First-principles data

formula  symmetry  case  theory  remark  result
SiO2 on Si(111) (model 2)  -  Si atom (bonded to 3 Si at 2.36 to 2.37 Å; 0.0 Å from the defect's centre; 0.6 Å into the Si from the interface) at a Si dangling bond (backed by three Si, a centre of the Pb family) (charge -1; 0.6 Å into the Si from the interface) in a stack  HSE06 ΔSCF  atoms' shifts narrowly missed their lab check; one small model of the interface; the frozen core made Si's shifts 12% too large in test molecules  Si 2p binding energy minus its mean over interior atoms of the silicon without the defect -1.52 eV
SiO$_2$ layer on the 4H-SiC(11$\bar{2}$0) surface  -  Si atom (bonded to 3 O at 1.62 to 1.64 Å and 1 Si at 2.52 Å; 1.4 Å from the defect's centre; 3.1 Å into the amorphous SiO2 from the interface) at an O vacancy (charge 0; 2.2 Å into the amorphous SiO2 from the interface) in a stack  HSE06 ΔSCF  atoms' shifts narrowly missed their lab check; one small model of the interface; the frozen core made Si's shifts 12% too large in test molecules  ΔE$_B$(Si 2p) relative to the same atom in the defect-free system -0.62 eV
Si4O5N2 on Si(001)  -  Si atom (bonded to 2 O at 1.63 Å, 1 N at 1.71 Å and 1 S at 2.10 Å; bonded to the added S; 2.7 Å into the amorphous Si4O5N2 from the interface) at an N dangling bond (backed by two Si) with S in place of the N (charge 0; 4.0 Å into the amorphous Si4O5N2 from the interface) in a stack  PBEsol ΔSCF on HSE06 geometries  atoms' shifts narrowly missed their lab check; one small model of the interface; the frozen core made Si's shifts 12% too large in test molecules  ΔE$_B$(Si 2p) relative to the same atom in the defect-free system 0.02 eV; Si 2p core-level shift in the initial-state approximation, with respect to the same atom in the absence of the defect 0.23 eV; final-state (screening) contribution to the Si 2p binding energy shift relative to the same atom in the defect-free structure -0.21 eV
4H-SiC  P6$_3$mc  vacancy–Ga defect pair (Va$_\text{C}$–Ga$_\text{Si}$), 4H polytype, charge +1, on the C site with 4 Si at 1.89 Å and the Si site with 4 C at 1.89 to 1.90 Å, atom: Si with 3 C at 1.86 Å, 2.0 Å from the defect  r²SCAN ΔSCF  such values missed their lab check; the frozen core may make Si's shifts 10 to 20% too large  Si 2p XPS chemical shift vs. the equivalent site in the defect-free crystal 0.54 eV; ΔE$_B$(Si 2p) relative to the perfect-crystal Si site average 0.56 eV; Si 2p initial-state CLS vs. the equivalent site in defect-free bulk 1.01 eV; final-state term of the Si 2p CLS (referenced to the equivalent site in the defect-free bulk) -0.47 eV